Computed values

- Mn₂Ge (101̄0) surface [#194], 10.7 Å film: HSE06 calculated bandgap 0.00 eV